First-principles data

formula  space group  system  functional  remark  result
antifluorite Li2Se  Fm-3m  -  PBEsol  without LO-TO splitting  ω_max(Γ) 352 1/cm
trigonal WNiP8  #163  -  PBE  -  cell volume per atom 15 A^3/atom
orthorhombic In3GaNSb3  #25  -  PBEsol  -  ΔHf 0.1 eV/atom
monoclinic LiTl2Bi3Se6  #12  (010) plane strained biaxially by -1.5%  PBE  -  E_strain 2.913 meV atom⁻¹; mean in-plane stress (negative in compression) -1.055 GPa